Calculated properties

compound; symmetry; functional; remark; ΔEf [eV atom⁻¹]
CsLiZnS2; I-4m2; DFT-r2SCAN; -; -1.35
Ta6AgAu3; Amm2; DFT (LDA); doubtful: it includes the strain energy of another functional's geometry; -0.11